First-principles data

Crystal; Symmetry; System; Functional; Remark; Result
Al(Me-amd)(C₂H₅)₂ on the Al-terminated RuAl(100) surface; -; Me-amd: N,N'-dimethylacetamidinate; detailed balance with unit sticking on rev-vdW-DF2; this method missed its lab check on binding energies; lg(k_des/s⁻¹) at T = 200 °C 2.0
amorphous SiO₂ with an areal fluorine density of 4.1 atoms/nm²; -; etch step (*O)3SiF + CF4(g) → (*O)2SiF2 + *OCF3 (CF4 breaking the Si-O back bond), Si site with initial bond lengths Si-F 1.56 Å and Si-O 1.61, 1.62, 1.64 Å, breaking the 1.64 Å bond, 1.45 nm² cell; RPBE//r2SCAN+rVV10; "not checked against measurements; one patch of a glass that a learned potential made; one site of one small amorphous model; the surface is metastable, as it has a lower form"; "E_ads = E(surface + reactant) − E(surface) − E(reactant) 0.23 eV; energy of the product state with respect to the non-interacting reactants -0.86 eV"
Y,F-codoped monoclinic Hf₀.₅Zr₀.₅O₂ (P21/c) with Y on 3.12% of cation sites and F on 1.56% of anion sites; -; zero external stress, random alloy modelled by one Zr₁₆Hf₁₅YO₆₃F SQS; r2SCAN+rVV10; -; "average Born effective charge of Y 3.95 e; average Born effective charge of Hf 5.17 e; average Born effective charge of Zr 5.24 e; average Born effective charge of O -2.60 e; average Born effective charge of F -1.52 e"
the aqueous cleavage of the Si-Si bond of Si(SiH3)(OH)2-SiH3 (a cluster model of silicon) by OH⁻; -; 1 further explicit water, etchant at 1 mol/L, associative path; ωB97M-V/SMD//B3LYP-D4; "this method missed its lab check; with so few waters the separated reactants lie too high, so the etchant seems too reactive"; "electronic energy of the pre-reaction complex with respect to the separated reactants -85.5 kJ mol⁻¹; electronic energy of the first transition structure (Si–O formation accompanied by 2 H transfers) measured from the reactants at infinite separation -38.0 kJ mol⁻¹; ΔEel (separated reactants → INT1 adduct) -76.8 kJ mol⁻¹; electronic energy of TS2 (Si–Si bond cleavage) relative to separated reactants -71.4 kJ mol⁻¹; electronic energy of the bond-cleaved second intermediate (new substituent at the center) measured from the reactants at infinite separation -101.1 kJ mol⁻¹; electronic energy of TS3 (H transfer) relative to the separated reactants -79.0 kJ mol⁻¹"
reconstructed OH-terminated amorphous InGaZnO₄ after substitution of OH by F at an areal density of 1.7 nm⁻²; -; recoil ejection of F from the surface, outward normal impulse on the fluorine atom, bound to 1 surface indium atom and recessed 0.55 Å from the highest atom, recoil energy 5.819 eV, one trajectory in a 1.16 nm² cell at 0 K; r2SCAN molecular dynamics; "the fragment may still share charge with the slab where its flight was stopped; a learned potential made the glass"; "displacement of F along the outward surface normal after 7.16 fs 0.54 Å; displacement of F along the outward surface normal after 15.04 fs 1.07 Å; displacement of F along the outward surface normal after 22.36 fs 1.51 Å; displacement of F along the outward surface normal after 32.86 fs 2.06 Å; displacement of F along the outward surface normal after 43.36 fs 2.54 Å; displacement of F along the outward surface normal after 55.36 fs 3.05 Å"
HfZrO₄ (hafnium zirconate); Pc, #7; manganese dopant on a hafnium site, polar orthorhombic phase, Hf and Zr in alternate (001) planes, charge -1, spin 2, about C1 symmetry, nucleus: Hf with 7 O at 2.04 to 2.28 Å, 3.69 Å from the atom with the most spin, mean of 2 alike; DD-PBE0 on HSE06 geometries; -; Voronoi atomic spin population ρ 0.003 electrons
InAs(110) (bare); -; band of the symmetric N-C stretch of CH3 bonded to N (one mode per cell) at the reacting site after the step SiMe3(NMe2) → SiMe3* + NMe2*, lateral cell size 1.6 nm²; rev-vdW-DF2; the product may have lower forms; average length of the stretching bonds 1.448 Å
an extra Na atom in amorphous HfO2; -; Fermi level at mid-gap; DD-PBE0 on r2SCAN geometries; "not checked against measurements; a learned potential made the glass"; most stable charge state 1 e
monoclinic hafnium(IV) oxide; -; hydrogen-titanium pair (Hᵢ–Ti_Hf), total magnetic moment 1 μB for q = 0 and 0 μB for q = -1, metastable configuration at q = 0; HSE06; "one charge is never the lowest (negative U); a lower electronic state was found; such energies were too low in their lab check"; vertical photoionization energy for electron emission from charge state -1 4.59 eV
baddeleyite (zirconium(IV) oxide); -; lanthanum-carbon pair (La_Zr–C_O), charge 0, spin 1/2, on the O site with 4 Zr at a mean 2.21 Å, about C1 symmetry, nucleus: O with 3 Zr at 2.03 to 2.16 Å, 4.55 Å from the atom with the most spin; HSE06; -; "principal component of A(¹⁷O) with the smallest absolute value -9.16 MHz; intermediate-magnitude principal value of the ¹⁷O hyperfine tensor -9.20 MHz; principal component of A(¹⁷O) with the largest absolute value -16.3 MHz; core-polarisation term of the isotropic ¹⁷O HFCC 1.79 MHz"
single-layer ZrS₂ stacked on polar single-layer CuInP₂Se₆; -; √3×√3 on 1×1 cells, rotated by 30°, the polar layer strained to fit; r2SCAN+rVV10; not checked against measurements; "in-plane biaxial strain of the CuInP₂Se₆ layer -0.74 %; magnitude of the electrostatic potential step across a lone CuInP₂Se₆ layer on this lattice 0.375 V; in-plane biaxial strain of the ZrS₂ layer 0.00 %"
ZB gallium monoarsenide; -; nitrogen-magnesium pair (N_As–Mg_Ga), charge -1, C3v symmetry, local vibrational mode: the highest of 3, 2-fold degenerate; PBEsol at r2SCAN's lattice; -; harmonic vibrational frequency (64-site supercell, single k-point) 476 cm-1
reaction of F⁻ with SiH₃-SiH₃ in water breaking the Si-Si bond (cluster model of Si); -; microsolvated with 1 extra H2O, 1 mol·L⁻¹ etchant, associative (via adduct); DLPNO-CCSD(T)/CBS//B3LYP-D4 plus ωB97M-V/SMD solvation; "this method missed its lab check; no saddle was found, so a constrained structure stands in for it; in ωB97M-V/SMD it lies below a neighboring minimum, so is no barrier from that side; with so few waters the separated reactants lie too high, so the etchant seems too reactive"; relative Gibbs energy of TS2 (Si-Si cleavage, 25 °C, separated reactants = 0) 41.1 kJ mol⁻¹
monoclinic gallium sesquioxide; -; zinc dopant on a gallium site, Ga site surrounded by 4 O atoms averaging 1.84 Å away, m_tot(q = +1) = 2 μB, m_tot(q = 0) = 1 μB, q = 0 not in its ground-state configuration; HISS; "from an extrapolated curve; such barriers missed their lab check, and real ones can be far lower"; classical thermal barrier for electron capture from the 1D configuration-coordinate model, starting charge state +1 1.05 eV
an adatom of Re on free-standing monolayer 2H-WSe2; -; -; dielectric-dependent range-separated hybrid r2SCAN; -; "charge state with the lowest formation energy at midgap EF 0.00 e; upper end of the range of stable charges 1 e; most negative thermodynamically stable charge -1 e"
w-aluminium nitride; -; titanium-calcium pair (Ti_Al–Ca_Al), charge -1, spin 1/2, about Cs symmetry, nucleus: Al with 4 N at 1.86 to 1.90 Å, 3.12 Å from the atom with the most spin, mean of 2 alike; r2SCAN on HSE06 geometries; the isotropic part lacks core polarization; "a_iso(²⁷Al) 8.30 MHz; ²⁷Al dipolar hyperfine coupling b (A∥ = a_iso + 2b) 0.97 MHz"
the aqueous cleavage of the Si-O bond of SiF3-OB(OH)2 (a cluster model of borosilicate glass) by H3PO4; -; 3 further explicit waters, etchant at 1 mol/L, associative path; LC-ωPBE-D3(BJ)/SMD//B3LYP-D4; this method missed its lab check; Gibbs free energy change from the separated reactants to the product complex at 25 °C 4.1 kJ mol⁻¹
amorphous In-Ga-O with In:Ga = 2:1; -; "In atom (neighbours O at 2.14, 2.14, 2.15, 2.17, 2.21 and 2.44 Å; nearest metal Ga at 3.18 Å; 2.62 Å from the defect) at interstitial H (charge +1; as a hydroxyl; nearest metals In at 2.5 Å, In at 2.6 Å, In at 2.8 Å, Ga at 2.8 Å and In at 3.1 Å)"; r²SCAN; "not checked against measurements; a learned potential made the glass; without the cell's charged background, about 0.2 eV higher per unit of positive charge; with the core hole its sign may differ"; "initial-state In 1s core-level shift (CLS) from the mean In binding energy in the defect-free film 0.02 eV; initial-state In 1s core-level binding energy shift relative to the same atom in the defect-free structure 0.30 eV"
Si₂H₆ adsorbed on Br-precovered (7.4 nm⁻²) Si-terminated Mo₃Si(110); -; simulation cell of 1.35 nm² in the surface plane; optB88-vdW//rev-vdW-DF2; "a rough estimate, and no saddle; the path's top lies elsewhere"; barrier to passage of the molecule through the surface layer, measured from the gas phase 0.65 eV
amorphous indium gallium zinc oxide with an atomic ratio of In:Ga:Zn = 1:2:1; -; "O atom (bonded to 3 Ga; 3.84 Å from the defect) at an O vacancy (charge +2; the missing O was bonded to 1 In, 1 Ga and 1 Zn; nearest metals In at 2.1 Å, Zn at 2.3 Å, Ga at 2.6 Å, Ga at 3.7 Å and Ga at 3.9 Å)"; HSE06 on r2SCAN geometries; "such values missed their lab check; a learned potential made the glass"; ¹⁷O C_Q 5.31 MHz
gas-phase protolysis Ir(CH2CHCHCH2)Cp + CH3OH → Ir(CH2CHCHCH2)(CH3O) + CpH; -; -; ωB97X-D3(BJ); -; "Ir-O distance (new bond, first product) 1.87 Å; first-product Mayer bond order for the newly created Ir–O bond 0.93; net atomic charge of Ir in the first product by Hirshfeld partitioning 0.21 e; H-C bond length in the second product (bond formed by the reaction) 1.11 Å; BO_Mayer(H–C) of the new bond in product 2 0.92"
reaction Al(N(CH3)2)3* → Al(N(CH3)2)2* + N(CH3)2* on Al-terminated θ-CuAl2(001) precovered with 2.2 acac per nm²; -; 1.83 nm² cell, acac: acetylacetonate; harmonic transition-state theory on r2SCAN+rVV10//rev-vdW-DF2; "the same calculation in rev-vdW-DF2 missed its lab check on clean surfaces' barriers; the layer has a lower arrangement that the search missed; the surface itself rearranges; the layer rearranges into a higher form than its reference, and a lower one may exist; may be too fast, as any rise to the separated fragments isn't counted"; log10 of the reactive sticking probability at 300 °C, assuming no blocking by the layer -7.8
cubic gallium monophosphide; -; silver in an interstitial position; r2SCAN with HSE06 band edges; "a lower state may be missing; such peaks were too low in GaN"; luminescence peak if a centre of charge -1 captures a hole radiatively 1.09 eV
amorphous In-Zn-O with In:Zn = 1:3; -; O atom (bonded to 2 In and 2 Zn at 1.91 to 2.22 Å), pristine, quenched model 7; LAK on r2SCAN geometries; "such values missed their lab check; a learned potential made the glass"; ¹⁷O C_Q 3.71 MHz